Simulation summary

tetragonal CsLaTa2O7 (P4/mmm, #123) by r²SCAN => energy above the ground-state hull 3 meV per atom, cohesive energy per atom 6.89 eV per atom, crystal density 7.15 g/cm3, formation energy per atom including spin-orbit coupling -3.214 eV per atom
trigonal BiUTiO6 (P-31c, #163) by r2SCAN+U => CBM effective mass 3.40 m0
tetragonal ZrAsSe (P4/nmm, #129) by r²SCAN => interband imaginary permittivity ε″ at 0.5 eV 7.2, interband imaginary permittivity ε″ at 0.75 eV 6.3, interband imaginary permittivity ε″ at 1 eV 9.3, interband imaginary permittivity ε″ at 1.25 eV 11, interband imaginary permittivity ε″ at 1.5 eV 12, interband imaginary permittivity ε″ at 2 eV 11
La2MnRh3Ge4 (P-4m2) by r²SCAN => net magnetization 0.00 μ_B/atom
rhombohedral Mg4Ni5Bi4 (R3m, #160) by r²SCAN => L* 71, colour parameter a* -3, b* (CIELAB color) -10, CIELAB chroma C* 11
monoclinic Pb2CrF7 (P21/c, #14) by r2SCAN+U => stiffness matrix element C46 -0.4 GPa
quaternary Heusler VFeCoSi by r²SCAN => site-projected magnetic moment of Fe 0.89 μB, site-projected magnetic moment of Co 1.26 μB
double perovskite Sr2CrSbO6 (C2/m, #12) by HSE => calculated lowest direct bandgap 3.41 eV, calculated band gap with SOC 3.40 eV